Crystal & Space group & System & Functional & Calculated band gap [eV] \\
\hline
SnCd$_3$S$_2$Se$_2$ & Pmm2 & - & HSE06 & 0.0 \\
Ga2Al4Sb5P & P3m1 & - & evGW0@r2SCAN & 0.8 \\
SnAuCu$_4$ & C2 & - & TM & 0.0 \\
Hg$_3$SnS$_4$ & P-43m & - & rSCAN & 0.6 \\
Pb$_2$Sr$_3$Ba$_3$SbGe$_3$ & C2 & - & optB86b-vdW & 0.0 \\
Rb2InGaAs2O & Cm & at 1 GPa & HSE06 & 1.8 \\
Zn2GeAs3 & Cm & - & r²SCAN & 0.0 \\
Zn$_6$AgHf & P4/mmm & - & LDA & 0.0 \\
Cu$_5$AgP & P4/mmm & (100) in-plane biaxial strain of +2.4% & AM05 & 0.0 \\
BiBaSe$_2$F & P4/nmm & +0.5% axial strain in the [110] direction & GW (G0W0@r2SCAN) & 1.1 \\
Pb$_5$Ge$_4$Si$_7$ & Pm & strained +5.4% in shear between [010] and [001] & BEEF-vdW & 0.0 \\
HfClI$_3$ & P6$_3$mc & - & evGW0@r2SCAN & 6.0 \\